At the LAK on r²SCAN geometries level, cubic SrTiO3 (Pm-3m) with Ta on 12.5% of the Ti sites (2.1×10²¹ cm⁻³) (periodic array of neutral dopants, at the undoped r2SCAN lattice, no spin-orbit coupling) (remark: the same calculation in HSE06 missed its lab check; forms that distort the whole host were lower) shows a rigid-band conductivity effective mass of the pure host at the same free-electron density of 0.818 mₑ and an unscreened intraband plasma energy ħω_p of the dopant-free host with the Fermi level rigidly shifted to the same electron density of 1.88 eV. According to HSE06 on r²SCAN geometries, AlAs:Ge (F-43m, [Ge] = 1.4×10²¹ cm⁻³, 6.25% of the As sublattice) (periodic dopants in the neutral charge state, lattice vectors of the r2SCAN-relaxed undoped host, spin-orbit effects omitted) (remark: this method missed its lab check) has an optical effective mass of the undoped host at the same hole concentration in the rigid-band approximation of 0.554 mₑ and an unscreened ħω_p (undoped host, rigid bands, same hole concentration) of 1.84 eV. According to r²SCAN on r²SCAN+rVV10 geometries, 2H-stacked WSe2 (P63/mmc) in which chlorine substitutes for 2.08% of the selenium atoms (impurity density 6.7×10²⁰ cm⁻³) (bulk layered material, ordered neutral dopants, lattice constants fixed at pristine r2SCAN+rVV10 values, SOC neglected) (remark: the same calculation in HSE06 missed its lab check; the sampled k-points may miss some valleys) has a conductivity effective mass of the undoped host with an equal electron concentration in jellium of 0.571 mₑ and an unscreened plasma energy Ep of the undoped host with an equal conduction-electron density on a uniform positive background of 1.27 eV. At the LAK on r²SCAN geometries level, AlSb (F-43m) with Se on 6.25% of the Sb sites (1.1×10²¹ cm⁻³) (periodic array of neutral dopants, at the undoped r2SCAN+rVV10 lattice, no spin-orbit coupling) (remark: the same calculation in HSE06 missed its lab check; the sampled k-points may miss some valleys) shows a conductivity effective mass of the undoped host with an equal electron concentration in jellium of 0.414 mₑ and an unscreened plasma energy Ep of the undoped host with an equal conduction-electron density on a uniform positive background of 1.89 eV.